Calculated properties

Formula	System	Theory	Remark	Length of the reacting N–H bond in the transition-state structure [angstrom]	Length of the reacting O–H bond in the transition-state structure [angstrom]
amorphous HfO2 surface with an OH density of 6.7 nm⁻²	reaction Hf(NMe2)4 → HfC8H24N4(H)* (in which the surface's O-H bond parts, with what it took from the surface in brackets; Hf(NMe2)4 = tetrakis(dimethylamido)hafnium) at a full inhibitor layer of isopropanol (bound by iPrOH + OH* → C3H7O* + H2O; 5.0 per nm²), less one molecule per cell,, 1.19 nm² cell	r2SCAN+rVV10	one patch of a glass that a learned potential made	1.27	1.25